Within the Bethe-Salpeter equation (on r2SCAN's bands), chalcopyrite BeSiN2 is found to have a binding energy of the lowest singlet exciton by the Bethe-Salpeter equation of 0.218 eV. Within the Bethe-Salpeter equation (on r2SCAN's bands), KSr2I4Br [I4/mcm, tetragonal] (gap: HSE06) is found to have a binding energy of the lowest singlet exciton by the Bethe-Salpeter equation of 0.644 eV, a height of the first bright exciton above the lowest singlet of 0.000 meV, a total oscillator strength of the first bright exciton of 0.36 per nm³, a best-polarised oscillator strength of the first bright exciton of 0.5 per nm³ and a height of the lowest singlet exciton above the lowest triplet of 97.1 meV.